Calculated properties

hybrid DFT (HSE06) run on orthorhombic Cs₃FH₂ in Immm, orthorhombic, barium-on-cesium substitution (site 2 of 2), 1 in 27 (remark: doubtful: the k-mesh, or the interpolation on it, may be too coarse) finished: calculated largest eigenvalue gap in the neighborhood of the Fermi level = 3.667 eV
r2SCANh run on Zn2TiO4 in P4322 finished: calculated largest eigenvalue gap in the neighborhood of the Fermi level = 3.796 eV, calculated energy gap between occupied and unoccupied states = 3.796 eV; vs observed: Zn2TiO4 (cubic inverse spinel, Fd-3m): optical gap = 3.56 eV (direct Tauc plot, phase assigned within multiphase powder, diffuse reflectance Tauc plot)